DFT results

Calculations on InMgF3 (Pm-3m) with r2SCAN meta-GGA yield an electron band mass of 0.40 mₑ. Calculations on CsLi2N (P1, No. 1) with GGA-PBEsol yield an electron band mass of 0.24 mₑ. With r²SCAN+D3(BJ)-ATM, we obtain for Cs4AuAgAs2 (C2/m, No. 12) an electron band mass of 0.39 mₑ. With GGA-PBEsol, we obtain for BaCd2C3N6 (C2/m) (remark: doubtful) an electron band mass of 0.71 mₑ. With r²SCAN+D3(BJ)-ATM, we obtain for KGeH3 (P2_1/m, No. 11) an electron band mass of 0.63 mₑ. With TASK, we obtain for ScYN2 (Pmmn, No. 59) (remark: doubtful) an electron band mass of 0.27 mₑ. Calculations on Na2AgF3 (Immm, No. 71) with GGA-PBEsol yield an electron band mass of 0.53 mₑ. Calculations on CdZn3STe3 (Amm2, No. 38) with r2SCAN meta-GGA yield an electron band mass of 0.14 mₑ.